Task: estimate the HISS result for oxygen vacancy in amorphous indium–gallium–zinc oxide (In:Ga:Zn atomic ratio 3:2:1) (174-atom model no. 6) (remark: a learned potential made the glass; not checked against measurements).
Answer: energy separation E_C − E_T for the +2/0 transition between the lowest-energy sites of the two charge states -0.30 eV

Task: estimate the r²SCAN on r²SCAN+rVV10 geometries result for an Al atom (in C3H11AlNO3; bonded to H, O and N, and to O of the surface) of the adsorbed product of the step O-AlH2(NMe3)* + O3 → O-AlH(NMe3)(OOOH)* (earlier: AlH3(NMe3) binds at O-H and loses H as H2) on α-cristobalite SiO2(101) with 4.9 single silanols per nm² (coverage 0.61 per nm²) (remark: the product may have lower forms).
Answer: Q_Bader of Al (ground state) 2.38 e, Bader atomic charge q(Al) in the core-hole final state, hole charge counted 2.67 e and screening electrons gained by the adsorbate with the core hole (Bader count, which overstates charge transfer) 0.17

Q: What does r²SCAN ΔSCF on r²SCAN+rVV10 geometries give for a C atom (bonded to 2 H, and to O and Hf of the surface) of intact adsorbed CH2 on hydroxylated m-HfO2(-111) with terminal and bridging OH coverages of 2.3 and 2.3 nm⁻² (adsorbed at an areal density of 0.76/nm²) (remark: not checked against measurements; at best metastable, as a reacted form is lower; a bond of the surface opens)?
A: The C 1s CLS relative to C coordinated to 4 H in an isolated CH4 molecule is -1.57 eV, the C 1s binding-energy shift excluding final-state relaxation, relative to C coordinated to 4 H in gaseous CH4 is 0.99 eV and the final-state effect on the C 1s core-electron binding energy shift from C bonded to 4 H in gaseous CH4 is -2.56 eV.

Task: estimate the PBEsol on HSE06 geometries result for N on O's site next to Zn on In's site in bixbyite In2O3 [Ia-3] (charge +2, spin 1, on the In site with 6 O at a mean 2.19 Å, about C1 symmetry, nucleus: Zn with 4 O at 1.98 to 2.10 Å and 1 N at 2.21 Å, part of the defect, 2.21 Å from the atom with the most spin).
Answer: ⁶⁷Zn quadrupolar coupling constant C_Q 40.2 MHz and spin density integrated over the atom's Voronoi cell 0.040 electrons

Task: estimate the r²SCAN with a full core hole result for the mean spectrum of 8 random O atoms in amorphous In-Zn mixed oxide with a molar In-to-Zn ratio of 1:5 (non-defective cell, melt-quench realization 6, spectrum broadened by 1 eV, photon energies calibrated using the experimental ZnO peak) (remark: not checked against measurements; a learned potential made the glass).
Answer: oxygen K-edge photoabsorption cross section at peak 1 of 2 0.86 Mb and peak absorption cross section at the oxygen K edge (2nd peak out of 2) 0.69 Mb

Q: What does optB88-vdW//rev-vdW-DF2 give for (CH3)2NNH2 adsorbed on Ru(0001) precovered with 9.8 NH per nm² (1.02 nm² cell) (remark: the same calculation in rev-vdW-DF2 missed its lab check on clean surfaces; it binds differently on the clean surface)?
A: The ΔΔE_ads vs. clean surface (positive = weaker binding) is 1.06 eV.

Task: estimate the HSE06 on r²SCAN geometries result for an O atom (of a hydroxyl; neighbours In at 2.12 Å (which has 6 O), In at 2.12 Å (5 O), In at 2.64 Å (6 O); H at 0.972 Å; 0.97 Å from the defect) at two interstitial H from a split H2 (charge 0; as one H on metal and a hydroxyl; the metals nearest to either H are In at 1.8 Å, Ga at 2.3 Å, In at 2.7 Å, In at 2.7 Å and In at 2.8 Å) in amorphous In-Ga mixed oxide with a molar In-to-Ga ratio of 1:1 (remark: such values missed their lab check; a learned potential made the glass).
Answer: ¹⁷O C_Q -5.67 MHz and η (EFG) 0.74

Task: estimate the LAK on r²SCAN geometries result for an O atom (bonded to 3 Ga; 2.77 Å from the defect) (the higher in coupling of 2 such) at an O vacancy with one H 2.9 Å away (charge -1; as H on metal; the missing O was bonded to 4 Ga; the metals nearest to the vacant site are Ga at 1.4 Å, Ga at 1.5 Å, Ga at 2.4 Å, Ga at 3.5 Å and Ga at 3.8 Å) in amorphous In-Ga oxide (In:Ga = 1:5) (remark: such values missed their lab check; a learned potential made the glass; metals trap two of the electrons, and in HSE06 such forms are almost never as stable as charge +1).
Answer: ¹⁷O C_Q 6.23 MHz

Task: estimate the ωB97X-D3(BJ) result for the gas-phase reaction MoOCl4 + Si(OCH3)(OSiH3)3 → Mo(OSi(OSiH3)3)(CH3O)Cl4 (second reactant: a molecular model of a methoxy group; surface modeled: silica).
Answer: Hirshfeld partial charge on Mo in the reaction product 0.85 e and Hirshfeld charge q(Si) at the product's reaction site 0.61 e

Task: estimate the transition-state theory on RPBE//r²SCAN+rVV10 result for the reaction O-AlEt2* + H2O → O-AlEt(OH)* + C2H6 (co-reactant's ligand exchange; following O-H* + AlEt3 → O-AlEt2* + C2H6; the grafted Al is bonded to one O and one OH of the surface) on non-crystalline Ta2O5 with 4.7 surface OH per nm² (surface supercell of 1.27 nm²) (remark: r2SCAN+rVV10 missed its lab check on barriers; a lower path may exist; one patch of a glass that a learned potential made).
Answer: log10 of the number of barrier crossings per second per free site from the gas at 1 Torr, 100 °C -6.4, log10 of the number of barrier crossings per second per free site from the gas at 1 Torr, 200 °C -4.6, log10 of the number of barrier crossings per second per free site from the gas at 1 Torr, 300 °C -3.5, log10 of the number of barrier crossings per second per free site from the gas at 1 Torr, 400 °C -2.6 and log10 of the rate constant in s⁻¹ from the adsorbed state at 100 °C 2.4

Q: What does DFT-r2SCAN give for interstitial H near the interface of Si2N2O on Si(001) (2.7 Å into the Si from interface 1, bonded to 1 N at charge +1, bonded to 1 Si at charge -1, Fermi level at the VBM of Si, against H2 molecules) (remark: one site in one model; its depth differs with its charge; not checked against measurements)?
A: The ΔH_f (q = +1) is 0.46 eV.

Q: What does DD-PBE0 on HSE06 geometries give for a pair made of a Ca-for-Ga substitution and an Al-for-Ga substitution (Ca(Ga)–Al(Ga)) in wurtzite GaN (charge +1, spin 1, about C1 symmetry, nucleus: Ca with 4 N at 2.19 to 2.27 Å, part of the defect, 2.27 Å from the atom with the most spin) (remark: the isotropic part lacks core polarization)?
A: The isotropic hyperfine coupling constant a_iso of ⁴³Ca is -9.95 MHz and the anisotropic ⁴³Ca hyperfine constant b (A∥ = a + 2b) is 2.91 MHz.

Q: What does r²SCAN + T-matrix and Boltzmann transport give for a C-for-Al substitution (C(Al)) in zinc-blende AlSb (q = -1, defect density 1×10²⁰ cm⁻³, without phonon-carrier scattering) (remark: this method missed its lab check on dopants that give free carriers)?
A: The κ_lat at 300 K with the defects modeled as pure mass disorder is 59.6 W m-1 K-1.

Task: estimate the DFT-PBEsol result for the band of the N-H stretch of NH bonded to Hf and Si (one mode per cell) at the reacting site after the step N-H* + Hf(NEtMe)4 → N-Hf(NEtMe)3* + HNEtMe on (NH2 + H)/Si(100)-(2×1) with one pair on every dimer and all pairs oriented alike along the row (simulation cell of 1.2 nm²) (remark: not checked against measurements; the product may have lower forms).
Answer: surface-normal component of the infrared intensity per cell 0.1 km/mol

Q: What does RPBE on r²SCAN geometries give for Pd in solid solution in NbSi2 [P6_222] (Δμ_i ≤ 0 and vacancy E_f ≥ 0 as the only bounds on the rich limits, no limits from other compounds) (remark: the same calculation in r2SCAN missed its lab check)?
A: The equilibrium activation energy Q for diffusion via Si vacancies in the Nb-rich limit, measured from its lowest-energy site is 2.09 eV and the equilibrium E_a for Si-vacancy-assisted diffusion from the ground-state site, Si-rich is 3.63 eV.

Q: What does HSE06 on r²SCAN geometries give for the 40 In atoms in amorphous In-Ga-Zn oxide (In:Ga:Zn = 5:1:3) (defect-free, quenched sample 6) (remark: such values missed their lab check, which had only other elements; a learned potential made the glass)?
A: The mean absolute ¹¹⁵In NQCC (C_Q) over all In nuclei is 207 MHz, the mean absolute ¹¹⁵In C_Q of the 20 InO5 sites is 229 MHz and the mean absolute ¹¹⁵In C_Q of the 20 InO6 sites is 184 MHz.

Task: estimate the HISS result for Al on Ga's site with added H near the interface of amorphous SiO2 on β-Ga2O3(-201) (site 2.5 Å deep in the β-Ga2O3 layer from interface 1) (remark: one site in one model; involves a charge at which the stack's own anions bond to each other; its depth differs with its charge; the same calculation in HSE06 missed its lab check).
Answer: ε(+3/+1) − E_VBM(β-Ga2O3) 1.47 eV

Task: estimate the binary-encounter-Bethe (BEB) theory on G0W0 levels//ωB97X-D3(BJ) result for gaseous Te(NHMe)(NEtMe) (name: (ethylmethylamido)(methylamido)tellurium) (remark: not checked against measurements).
Answer: total electron-impact ionization cross section at 50 eV 22.1 Å², total electron-impact ionization cross section at 70 eV 22.9 Å², total electron-impact ionization cross section at 100 eV 21.9 Å², total electron-impact ionization cross section at 200 eV 16.9 Å², total electron-impact ionization cross section at 500 eV 9.74 Å² and total electron-impact ionization cross section at 1000 eV 5.86 Å²

Q: What does r²SCAN molecular dynamics give for the recoil ejection of GaCl from the surface of reconstructed OH-terminated amorphous InGaZnO4 after addition of HCl at 1.7 per nm² (9.045 eV recoil of GaCl as a whole along the outward surface normal, 3 Ga-O bonds to the surface, Ga 1.71 Å below the highest atom, 1.16 nm² cell, 0 K, single trajectory, departing fragment = kicked atoms plus any ligands still attached, minus any atoms that broke away) (remark: may be off, as the trajectory didn't conserve energy well; a learned potential made the glass)?
A: The backward pull on the departing fragment at 181.3 fs is -0.03 eV/Å, the backward pull on the departing fragment at 238.68 fs is -0.51 eV/Å, the backward pull on the departing fragment at 339.18 fs is -1.84 eV/Å and the backward pull on the departing fragment at 442.68 fs is 0.16 eV/Å.

Q: What does RPBE give for AlAs [F-43m] (sheared along [001] on (110), cell otherwise free to relax) (remark: not checked against measurements; the crystal gives way abruptly)?
A: The engineering shear strain γ at the ideal shear strength is 29.8 %.

Task: estimate the r²SCAN+rVV10 result for a gain peak (mostly the antisymmetric C-H stretch of CH3 bonded to C) in the infrared difference spectrum (after less before, reacting groups only, field normal to the surface, 20 cm-1 line width) of the step N-H* + Ru(EtCp)(dmpd) → N-Ru(EtCp)* + Hdmpd (dmpd = 2,4-dimethylpentadienyl) on β-Si3N4(0001) (NH2: 6.0 nm⁻², NH: 6.0 nm⁻²) (simulation cell of 1.5 nm²) (remark: not checked against measurements; the product may have lower forms).
Answer: IR intensity gain per cell, expressed as a single line of equal peak height 7.5 km/mol

Q: What does optB88-vdW//rev-vdW-DF2 give for Si2H6 adsorbed on Ni-terminated δ-Ni2Si(100) (axes b < a < c) precovered with 13.4 Si per nm² (1.05 nm² cell) (remark: the same calculation in rev-vdW-DF2 missed its lab check on clean surfaces; it may split as it lands; it binds differently on the clean surface)?
A: The ΔΔE_ads vs. clean surface (positive = weaker binding) is 2.18 eV.

Task: estimate the DFT-HSE06 result for the B–vacancy pair (V(Ge)–B(Ge)) in alpha-Ge (total magnetization (μB): 1 for q = 0, 0 for q = -1) (remark: the spin is unsure; the pair isn't bound at some charges).
Answer: total mass-weighted distortion ΔQ (0/-1) 3.05 amu^½ Å and largest atom displacement on changing charge state, 0/-1 0.21 Å

Task: estimate the DFT-HSE06 result for interstitial Cu near the interface of amorphous Al2O3 on amorphous InGaZn4O7 (1.8 Å into the amorphous Al2O3 from interface 1, bonded to 4 O at charge +3, bonded to 4 O at charge +1) (remark: one site in one model; not converged with the cell's size; this method missed its lab check).
Answer: thermodynamic transition level ε(+2/+1) relative to the valence band maximum of amorphous InGaZn4O7 2.20 eV, E_C − E_t (+2/+1, a-InGaZn4O7) 0.27 eV, thermodynamic transition level ε(+2/+1) relative to the valence band maximum of amorphous Al2O3 2.16 eV and E_C − E_t (+2/+1, a-Al2O3) 3.28 eV

Q: What does DFT-PBEsol give for tetragonal (P42/nmc) Hf0.5Zr0.5O2 with Sr on 6.25% of the cation sites and compensating vacancies on 3.12% of the O sites (clamped to the polar phase's (111) plane at -2% biaxial strain, in its own lowest orientation, one quasi-random Hf15Zr15Sr2O62 cell) (remark: the same calculation in r2SCAN+rVV10 missed its lab check; the tetragonal cell is distorted, and is tetragonal only on average)?
A: The ΔE relative to the polar Pca2_1 film is -36.5 meV per formula unit.

Task: estimate the PBEsol (partly with r²SCAN force constants) + T-matrix result for a Zn-for-Si substitution (Zn(Si)) in 3C-SiC (neutral defect with 2 unpaired electrons) (remark: not checked against measurements; leaves out scattering by the defect's spin or reorientation; rough, as its spin state depends on the k-points).
Answer: lowest frequency of resonant phonon scattering, identified from phase shifts, sharp or broad 4.3 THz

Q: What does DFT-r2SCAN give for Si GB diffusion in bcc W (along the Σ3(111)[1-10] STGB) (remark: this method missed its lab check)?
A: The energy of Si in the substitutional position above its ground-state configuration there is 0.29 eV and the energy of the Si interstitial/interstitialcy relative to the lowest-energy Si configuration there is 0.00 eV.

Task: estimate the ωB97M-V//r²SCAN+rVV10 result for the reaction O-H* + SiH3(NiPr2) → O-SiH3* + HNiPr2 (first ligand exchange) on GaAs(110), with one OH on each top Ga and one H on each top As (1.35 nm² cell) (remark: not checked against measurements).
Answer: reactant adsorption energy (negative if bound) -0.70 eV, net reaction energy including product desorption, from separated reactants to separated products -0.82 eV, energy change from separated reactants to products still adsorbed on the surface -1.34 eV and energy of desorption of the gaseous product 0.52 eV

Q: What does PBEsol on HSE06 geometries give for a Cr-for-Sn substitution (Cr(Sn)) in rutile SnO2 (charge +2, spin 1, about C2v symmetry, nucleus: O with 1 Cr at 1.88 Å and 2 Sn at 2.13 to 2.16 Å, 1.88 Å from the atom with the most spin, mean of 4 alike) (remark: the sign means little, as η is near 1)?
A: The quadrupolar coupling constant χ of oxygen-17 is 3.71 MHz.

Q: What does r²SCAN+rVV10 give for wurtzite-type GaN with lutetium substituted on 33.3% of the cation sites ((0001)-oriented film at +1% epitaxial strain, biaxial, one Ga32Lu16N48 special quasirandom structure, uniform switching through the hexagonal layered (h-BN-type) phase) (remark: not checked against measurements)?
A: The polarisation switching barrier is 293.5 meV per formula unit, the reaction energy of polarization switching, E_final − E_initial, without dopant rearrangement is 1.3 meV per formula unit and the half of the polarisation reversal 2P_s along the c-axis is 106.1 μC/cm2.

Q: What does rev-vdW-DF2 give for the splitting of surface-bound SiI2N(C(CH3)(NCH3))(CH3) into surface-bound SiIN(C(CH3)(NCH3))(CH3) and one iodine adatom on the CoSi2(110) face terminated by both cobalt and silicon (remark: not checked against measurements)?
A: The reaction energy E_rxn, non-interacting separate adsorbates is -0.16 eV.

Task: estimate the DFT-PBEsol result for interstitial H at the coincidence interface of Al-terminated θ-CuAl2(001) with Ta-terminated WC-type TaN(0001) (one solute atom per 1.08 nm², matched at 3:15 surface cells, rotated by 15°, TaN strained by 0.1% and -3.7%) (remark: the same calculation in r2SCAN missed its lab check; an idealized interface, with no sites tried inside the TaN; the conductor would break within itself first; the fracture surfaces are metastable).
Answer: effect of solute on work of separation, per solute atom, Rice-Wang (positive = cohesion-enhancing, negative = embrittling), TaN-side fracture surface carrying the solute -1.28 eV